PBEsol on HSE06 geometries predicts that a strontium–hafnium defect pair (Sr(La)–Hf(La)) in hexagonal La2O3 (charge +1, spin 1/2, about C1 symmetry, nucleus: La with 8 O at 2.34 to 2.86 Å, 2.81 Å from the atom with the most spin) (remark: a lower, rearranged state exists; the isotropic part lacks core polarization) has a ¹³⁹La isotropic hyperfine coupling constant of -11.9 MHz and a ¹³⁹La dipolar hyperfine term A_dip (A∥ = A_iso + 2A_dip) of -0.90 MHz.